LiAu$_3$Sn$_4$ (space group P6$_3$mc, hexagonal) was studied in DFT-r2SCAN, where its resistivity times mean free path along worst axis equals 35.0 ×10⁻¹⁶ Ω m². CsRbPtH$_2$ (space group R3m, rhombohedral) was studied in r²SCAN+rVV10, where its electrons per atom (filled shells, Cs 5p) equals 6.0, its band centre from the valence band top (filled shells, Cs 5p) equals -7.97 eV, its electrons per atom (filled shells, Rb 4p) equals 6.0, its band centre from the valence band top (filled shells, Rb 4p) equals -10.73 eV, its electrons per atom (filled shells, Pt 5d) equals 9.5 and its band centre from the valence band top (filled shells, Pt 5d) equals -0.25 eV. Within DFT-r2SCAN, CaCo2B2N (space group I4/mmm) is found to have a states at the Fermi level per eV per atom of its element (Ca 3d) of 0.089, a states at the Fermi level per eV per atom of its element (Co 3d) of 0.96, a states at the Fermi level per eV per atom of its element (B 2p) of 0.063 and a states at the Fermi level per eV per atom of its element (N 2p) of 0.052. Mg3AuBi (space group P21/m) was studied in DFT-r2SCAN, where its interband ε2 (0.5 eV) equals 37, its interband ε2 (0.75 eV) equals 33, its interband ε2 (1 eV) equals 26, its interband ε2 (1.25 eV) equals 24, its interband ε2 (1.5 eV) equals 25 and its interband ε2 (2 eV) equals 24. Bi$_2$ScS$_4$Br (space group C2/m, monoclinic) was studied in r²SCAN+rVV10, where its mean Bader charge (Bi) equals 1.40 e, its mean Bader charge (Sc) equals 1.88 e, its mean Bader charge (S) equals -1.01 e and its mean Bader charge (Br) equals -0.62 e. Within DFT-r2SCAN, La$_2$TiCo$_{16}$ (space group R3m, rhombohedral) is found to have an electrons per atom (filled shells, La 5d) of 2.6, a band centre from the Fermi level (filled shells, La 5d) of -2.78 eV, an electrons per atom (filled shells, La 4f) of 0.2, a band centre from the Fermi level (filled shells, La 4f) of -1.90 eV, an electrons per atom (filled shells, Ti 3d) of 3.0 and a band centre from the Fermi level (filled shells, Ti 3d) of -2.64 eV. Ca$_2$ZnAsP (space group P2$_1$/m, monoclinic) was studied in DFT-HSE06, where its calculated band gap equals 1.1 eV. Within DFT-HSE06, Mn$_9$Fe$_4$O$_{24}$ (space group Cm, monoclinic) is found to have a calculated band gap of 2.4 eV. Within DFT-r2SCAN, VRh$_2$Pt$_6$ (space group C2/m, monoclinic) is found to have a net magnetic moment of 0.1 μB per atom. Within DFT-r2SCAN, Hf$_2$TiC$_3$ (space group Pnma, orthorhombic) is found to have a field gradient Vzz (Ti) of 1.15 ×10²¹ V/m², a field gradient's asymmetry (Ti) of 0.40, a quadrupole coupling size (Ti) of 6.89 MHz and a highest NQR line (Ti) of 1.45 MHz. Ba$_2$YRhO$_6$ (space group Fm$\bar{3}$m, cubic) was studied in DFT-r2SCAN, where its unscreened plasma energy of free electrons equals 1.57 eV, its lowest plasmon equals 0.82 eV, its width of clear window above plasmon equals 0.44 eV, its sunlight absorbed by an opaque piece equals 79 %, its daylight through a 10 nm film equals 78 % and its mean interband ε2 from 800 to 2500 nm equals 0.82. Within r²SCAN+U, Ac$_2$CdMnO$_6$ (space group C2/m, monoclinic) is found to have a mean Bader basin volume (Cd) of 12.7 Å³, a mean Bader basin volume (Mn) of 6.6 Å³, a mean Bader basin volume (Ac) of 20.7 Å³ and a mean Bader basin volume (O) of 12.4 Å³. Ce$_2$Np$_2$S$_7$ (space group Imm2, orthorhombic) was studied in DFT-HSE06, where its calculated least direct gap equals 1.05 eV. Within r²SCAN+rVV10, monoclinic Tl3Nd2ErSe6 (space group C2/m) is found to have a distance to the next valence band of 1.02 eV. Within r²SCAN+U+rVV10, K4VCl6 (space group P4/mnc) is found to have a net magnetic moment of 0.0 μB per atom. Within DFT-r2SCAN, HfAuAl (space group P-62m) (remark: metallic, and in good metals electrons carry most of the heat) is found to have a bulk over shear modulus of 2.00, a longitudinal sound speed of 4.56 km/s, a transverse sound speed of 2.50 km/s, a mean sound speed of 2.79 km/s, a Debye temperature of 316 K and a minimum lattice thermal conductivity of 0.77 W/(m K). Within DFT-r2SCAN, NbCoRu$_2$ (space group Amm2, orthorhombic) is found to have a resistivity times mean free path along worst axis of 17.4 ×10⁻¹⁶ Ω m². Within DFT-r2SCAN, Y$_2$Ni$_{15}$Ru$_2$ (space group R$\bar{3}$m, rhombohedral) is found to have a field gradient Vzz (Y) of 1.62 ×10²¹ V/m², a field gradient's asymmetry (Y) of 0.00, a field gradient Vzz (Ru) of 7.15 ×10²¹ V/m², a field gradient's asymmetry (Ru) of 0.00, a quadrupole coupling size (Ru) of 79.6 MHz and a highest NQR line (Ru) of 23.9 MHz. La$_3$Sn$_4$Bi (space group I4/mcm, tetragonal) was studied in DFT-r2SCAN, where its field gradient Vzz (Sn) equals 6.35 ×10²¹ V/m², its field gradient's asymmetry (Sn) equals 0.65, its field gradient Vzz (Bi) equals -11.2 ×10²¹ V/m², its field gradient's asymmetry (Bi) equals 0.00, its quadrupole coupling size (Bi) equals 114 MHz and its highest NQR line (Bi) equals 19.0 MHz. Ca$_3$SeS$_2$ (space group P$\bar{3}$m1, trigonal) was studied in DFT-r2SCAN, where its electron mass (in the ab plane) equals 0.42 m_e and its electron mass (along c) equals 0.43 m_e. BaMnS2 (space group P4/nmm) was studied in r²SCAN+rVV10, where its hole mass (in the ab plane) equals 0.49 m_e and its hole mass (along c) equals 38 m_e. Within DFT-r2SCAN, Hf2MnCo2 (space group Immm) is found to have a field gradient Vzz (Hf) of -7.87 ×10²¹ V/m², a field gradient's asymmetry (Hf) of 0.24, a quadrupole coupling size (Hf) of 641 MHz, a highest NQR line (Hf) of 137 MHz, a field gradient Vzz (Mn) of 8.54 ×10²¹ V/m² and a field gradient's asymmetry (Mn) of 0.33. SrFe2C2 (space group I4/mmm) was studied in DFT-r2SCAN, where its absorption of a small sphere in water (400 to 700 nm) equals 21 μm²/μm³ and its absorption of a small sphere in water (700 to 1350 nm) equals 6.3 μm²/μm³. MnCoNi14 (space group Amm2) was studied in DFT-r2SCAN, where its mean Bader basin volume (Mn) equals 9.8 Å³, its mean Bader basin volume (Co) equals 10.7 Å³ and its mean Bader basin volume (Ni) equals 10.8 Å³. KCdAcBr$_6$ (space group P$\bar{3}$1c, trigonal) was studied in r²SCAN+rVV10, where its field gradient Vzz (K) equals 0.121 ×10²¹ V/m², its field gradient's asymmetry (K) equals 0.00, its quadrupole coupling size (K) equals 0.177 MHz, its highest NQR line (K) equals 0.088 MHz, its field gradient Vzz (Cd) equals -0.66 ×10²¹ V/m² and its field gradient's asymmetry (Cd) equals 0.00. BaZn$_2$Bi$_2$ (space group Pnma, orthorhombic) was studied in r²SCAN+rVV10, where its electrons per atom (filled shells, Bi 6p) equals 4.6 and its band centre from the Fermi level (filled shells, Bi 6p) equals -2.64 eV. Within DFT-r2SCAN, LaMgPt$_2$P$_2$ (space group P$\bar{3}$m1, trigonal) is found to have a volume of 19 Å³ per atom. Rb4Br3Cl (space group Pm-3m) was studied in r²SCAN+rVV10, where its energy above hull equals 11 meV/atom, its cohesive energy equals 3.18 eV/atom and its density equals 3.29 g/cm³. BaMgHgBi$_2$ (space group P3m1, trigonal) was studied in DFT-HSE06, where its calculated band gap with spin-orbit coupling equals 0.00 eV. BaSrAg$_2$Zn$_2$ (space group P$\bar{3}$m1, trigonal) was studied in DFT-r2SCAN, where its quadrupole coupling size (Zn) equals 19.0 MHz and its highest NQR line (Zn) equals 5.70 MHz. MgCr$_2$O$_2$(PO$_4$)$_2$ (space group P$\bar{1}$, triclinic) was studied in r²SCAN+U, where its electron mass (along c) equals 1.1 m_e and its electron mass (at 20° from a) equals 16 m_e. Within r²SCAN+U, Sr$_2$EuFeO$_5$ (space group Fmmm, orthorhombic) is found to have an energy above hull of 67 meV/atom and a density of 6.01 g/cm³.